At the r²SCAN level, Al2Fe5V [I4/mmm] shows a spectral reflectance R(λ) at 450 nm of 58 %, a spectral reflectance R(λ) at 550 nm of 55 %, a spectral reflectance R(λ) at 633 nm of 52 % and a spectral reflectance R(λ) at 650 nm of 52 %.